Simulation summary

formula  space group  system  functional  remark  result
Co3 Ga1 Ge2 (0001) surface  P6/mmm  slab: large  r²SCAN  -  H adsorption energy (r2SCAN) -0.70 eV; adsorption energy of CH3 calculated with the r²SCAN functional 0.37 eV; ΔE(H*) − ΔE(CH3*) computed with r2SCAN -1.07 eV
C5 Mo2 Ta5 (001) surface  I4/mmm  slab: large  r²SCAN  -  H adsorption energy (r2SCAN) -0.39 eV
PtTe2  P-3m1  (0001) surface  r²SCAN  -  H adsorption energy (r2SCAN) 0.55 eV; adsorption energy of OOH calculated with the r²SCAN functional 4.46 eV; ΔE(H*) − ΔE(OOH*) computed with r2SCAN -3.91 eV
Ge3 Rh5 (100) surface  Pbam  -  r²SCAN  -  H adsorption energy (r2SCAN) -0.13 eV; adsorption energy of CH3 calculated with the r²SCAN functional 0.56 eV; ΔE(H*) − ΔE(CH3*) computed with r2SCAN -0.69 eV
NiPt6Ga2  C2/m  (310) surface, slab: large  r²SCAN  -  H adsorption energy (r2SCAN) -0.55 eV; O adsorption energy (r2SCAN) 0.65 eV; hydrogen adsorption energy minus oxygen adsorption energy with the r2SCAN meta-GGA functional -1.20 eV
Mo1 Si6 Ta2  C222  slab: large  r²SCAN  -  H adsorption energy (r2SCAN) -0.38 eV
Mn2IrAu  P4/nmm  (001) surface, slab: large  r²SCAN  -  H adsorption energy (r2SCAN) 0.11 eV; O adsorption energy (r2SCAN) 2.28 eV; hydrogen adsorption energy minus oxygen adsorption energy with the r2SCAN meta-GGA functional -2.17 eV
Pt1 Tl1 (10-10) surface  P63/mmc  slab: large  r²SCAN  -  H adsorption energy (r2SCAN) -0.54 eV; S adsorption energy (r2SCAN) -0.24 eV; hydrogen adsorption energy minus sulfur adsorption energy with the r2SCAN meta-GGA functional -0.30 eV
Rh5IrSe8  P2/m  (100) surface, slab: large  r²SCAN  -  H adsorption energy (r2SCAN) -0.45 eV; S adsorption energy (r2SCAN) -1.09 eV; hydrogen adsorption energy minus sulfur adsorption energy with the r2SCAN meta-GGA functional 0.64 eV
Au31 Ni1 P28 Pb1 Sb4 Tl15 (001) surface  Pm  slab: large  r²SCAN  relaxed again to a volume 8% larger than its try's  H adsorption energy (r2SCAN) -0.03 eV; adsorption energy of CO calculated with the r²SCAN functional -1.48 eV; ΔE(H*) − ΔE(CO*) computed with r2SCAN 1.46 eV
Fe1 Pb1 Pd3 (001) surface  I4/mmm  slab: large  r²SCAN  -  H adsorption energy (r2SCAN) 0.12 eV; O adsorption energy (r2SCAN) 1.87 eV; hydrogen adsorption energy minus oxygen adsorption energy with the r2SCAN meta-GGA functional -1.75 eV
C2 Ta1 Ti1 (10-14) surface  R-3m  slab: large  r²SCAN  -  H adsorption energy (r2SCAN) 0.13 eV